{"compound": "TiN (titanium(III) nitride)", "system": "(110) surface plane, 7.4 Å thick", "method": "vdW-DF", "density of states within about 0.2 eV of the Fermi energy [states/eV per atom]": 0.516}
{"compound": "MoWTa", "system": "(100) surface slab, approximately 8 Å thick, indexed in the ordered unit cell, with Re on the outermost Mo sites", "method": "DFT-LDA", "density of states within about 0.2 eV of the Fermi energy [states/eV per atom]": 0.993}
{"compound": "WTa", "space_group": "Cmmm, orthorhombic", "method": "AM05", "density of states within about 0.2 eV of the Fermi energy [states/eV per atom]": 0.724, "average Fermi velocity [10⁵ m/s]": 6.550}
{"compound": "ZrSeTe", "space_group": "P3m1, trigonal", "system": "2D form, number of layers: 4", "method": "optB86b-vdW", "density of states within about 0.2 eV of the Fermi energy [states/eV per atom]": 0.256}
{"compound": "Li4Mg", "space_group": "C2/m", "system": "(100) surface, 13.7 Å film", "method": "DFT-LDA", "density of states within about 0.2 eV of the Fermi energy [states/eV per atom]": 0.518}
{"compound": "FeCo", "space_group": "P2₁/m, monoclinic", "method": "DFT-LDA", "density of states within about 0.2 eV of the Fermi energy [states/eV per atom]": 1.098, "average Fermi velocity [10⁵ m/s]": 2.833, "spin polarization near EF [%]": -57.51, "largest local magnetic moment (spin contribution) [Bohr magnetons]": 2.461, "experimental value": "FeCo (CuZn type, Pm-3m): ordered moment = 3 μB (for Fe, ordered state)"}
{"compound": "beta-strontium disilicide", "space_group": "I4₁/amd, tetragonal", "method": "PBEsol+D3", "density of states within about 0.2 eV of the Fermi energy [states/eV per atom]": 0.274}
{"compound": "sudburyite (PdSb)", "space_group": "P63/mmc", "method": "revPBE", "density of states within about 0.2 eV of the Fermi energy [states/eV per atom]": 0.450}
{"compound": "LaAlGe", "system": "(110) film, about 8 Å thick, with Sn for the outermost Al", "method": "DFT (PBEsol)", "density of states within about 0.2 eV of the Fermi energy [states/eV per atom]": 0.478}
{"compound": "Cu₃Mg", "space_group": "R3̄m, rhombohedral", "system": "(112̄0) surface plane, 6.8 Å thick", "method": "DFT (PBEsol)", "density of states within about 0.2 eV of the Fermi energy [states/eV per atom]": 0.340}
{"compound": "IrTiSi₂", "space_group": "P2₁/m, monoclinic", "system": "(010) surface plane, 6.0 Å thick", "method": "DFT (PBEsol)", "density of states within about 0.2 eV of the Fermi energy [states/eV per atom]": 0.699}
{"compound": "TiSi", "space_group": "Cmmm", "system": "(010) surface, 12.7 Å film", "method": "AM05", "density of states within about 0.2 eV of the Fermi energy [states/eV per atom]": 0.668}
{"compound": "Re (rhenium)", "space_group": "P6₃/mmc, hexagonal", "system": "(101̄0) surface plane, 9.6 Å thick", "method": "DFT (PBE)", "density of states within about 0.2 eV of the Fermi energy [states/eV per atom]": 0.906}
{"compound": "SnPb", "space_group": "R3̄m, rhombohedral", "method": "DFT (PBEsol)", "density of states within about 0.2 eV of the Fermi energy [states/eV per atom]": 0.523, "average Fermi velocity [10⁵ m/s]": 13.29}
{"compound": "AuCoSi₂", "space_group": "Pmn2₁, orthorhombic", "system": "(100) surface plane, 5.2 Å thick", "method": "r2SCAN meta-GGA", "density of states within about 0.2 eV of the Fermi energy [states/eV per atom]": 0.444}
{"compound": "AlAg", "system": "(112̄0) surface slab, thickness ≈ 9 Å, Ga substituted for the outermost Al", "method": "PBE+D3(BJ)", "remark": "doubtful", "density of states within about 0.2 eV of the Fermi energy [states/eV per atom]": 0.314}
{"compound": "MoTaSe₄", "space_group": "Cm, monoclinic", "method": "DFT-LDA", "density of states within about 0.2 eV of the Fermi energy [states/eV per atom]": 0.581}
{"compound": "Ta2NbC3", "space_group": "C2/m", "system": "(100) surface, 13.3 Å film", "method": "DFT (PBEsol)", "density of states within about 0.2 eV of the Fermi energy [states/eV per atom]": 0.253}
{"compound": "YLaSi", "space_group": "I4/mmm, tetragonal", "system": "(100) surface plane, 6.7 Å thick", "method": "optB88-vdW", "density of states within about 0.2 eV of the Fermi energy [states/eV per atom]": 1.410}
{"compound": "ThSi2", "space_group": "I41/amd", "method": "DFT (PBEsol)", "density of states within about 0.2 eV of the Fermi energy [states/eV per atom]": 0.718}
{"compound": "CoFeB", "space_group": "Fmmm, orthorhombic", "system": "(110) surface plane, 7.1 Å thick", "method": "DFT (PBEsol)", "density of states within about 0.2 eV of the Fermi energy [states/eV per atom]": 0.767, "spin polarization near EF [%]": -33.69, "largest local magnetic moment (spin contribution) [Bohr magnetons]": 2.648}
{"compound": "Ni₂Fe₃", "space_group": "I4/mmm, tetragonal", "system": "(110) surface plane, 3.5 Å thick", "method": "r2SCAN meta-GGA", "density of states within about 0.2 eV of the Fermi energy [states/eV per atom]": 0.943, "spin polarization near EF [%]": -63.98, "largest local magnetic moment (spin contribution) [Bohr magnetons]": 3.142}
{"compound": "D019 Mg₀.₇₅Cd₀.₂₅", "system": "(0001) surface plane, 12.7 Å thick", "method": "DFT (PBE)", "density of states within about 0.2 eV of the Fermi energy [states/eV per atom]": 0.421}
{"compound": "ordered WGe₀.₅Si₁.₅", "space_group": "Amm2, orthorhombic", "method": "rev-vdW-DF2", "remark": "doubtful", "density of states within about 0.2 eV of the Fermi energy [states/eV per atom]": 0.125}